| Crystal | Space group | Case | Functional | Result |
|---|---|---|---|---|
| LuTa3O9 | #11 | biaxially strained by -2.25% in the (100) plane | PET-OMAD-S (machine-learned potential) | V/N 12.0 Å³ per atom |
| Ta2NbN3 | Cm | -2.4% biaxial strain in the (001) plane, other dimensions held | DFT-LDA | density of states within about 0.2 eV of the Fermi energy 0.063 states/eV per atom; ΔE vs. the undeformed cell 36.88 meV atom⁻¹; average in-plane stress (σ_xx + σ_yy)/2 (tensile > 0) -24.93 GPa |
| MnCoPdNi | #25 | - | GGA-PBE | density of states within about 0.2 eV of the Fermi energy 0.800 states/eV per atom; average Fermi velocity 2.826 10⁵ m/s; spin polarisation of the electronic states near the Fermi level -45.15 %; largest on-site spin moment 3.375 Bohr magnetons |
| RbOH | #63 | sheared by +1.5% between the [010] and [001] axes | GGA-PBE | average electron effective mass 0.48 m_e |